crystal, space group, case, functional, result
Na3SbSeS3, R3m, temperature: 300, "self-consistent phonons (a learned potential corrected by PBEsol, on DFT's structure as the potential relaxed it when warm)", lowest dynamically stable temperature from SCPH with a PBEsol-corrected potential 760 K
Na5Br2Cl3, R-3m, -, DFT (r2SCAN), crystal density 2.67 g/cc; energy above the convex hull of competing phases 6 meV per atom; cohesive energy per atom 3.17 eV/atom
NaAg2Cl3, I4/mmm, -, DFT (r2SCAN), optical dielectric constant 3.76; lowest optical phonon frequency 31 cm^-1; highest optical phonon frequency for q → 0 including the nonanalytic term 221 cm^-1; ν(Ag) for oscillation in unison with its own images 68 cm^-1
HgBiAgI6, R3, -, r2SCAN+rVV10, crystal density 6.36 g/cc; energy above the convex hull of competing phases 13 meV per atom; cohesive energy per atom 2.07 eV/atom
Sn4IrNa, I4/mcm, -, "r2SCAN, for the best-conducting or the mean polarisation", ħω_p of the lowest plasmon (most conductive polarisation or polarisation average) 14.39 eV
BaZnAsH, P-3m1, -, HSE06+D3, theoretical direct band gap 1.52 eV; crystal density 5.83 g/cc
Cd9Zr5Sc2, P4/mmm, -, DFT (r2SCAN), degree of current spin polarization (negative when minority-spin dominated) 0.0 %; minimum plasma frequency over all directions 1.86 eV; free-carrier plasma frequency along the direction where it is highest 2.41 eV; resistivity–MFP product 28.6 10⁻¹⁶ Ω m²; resistivity times electron mean free path along the axis where the product is smallest 25.2 10⁻¹⁶ Ω m²; resistivity times electron mean free path along the axis where the product is largest 38.9 10⁻¹⁶ Ω m²
Ga4SnTeSe3, Pnma, -, r2SCAN with spin-orbit coupling, valence-band-edge spin splitting calculated with r²SCAN 0.000 meV; Rashba parameter at the VBM (r2SCAN) 0.00 eV Å; r2SCAN spin splitting at the conduction band minimum 0.000 meV; CBM Rashba splitting parameter calculated with r²SCAN 0.00 eV Å; valley splitting at the valence band maximum (r2SCAN) 0.000 meV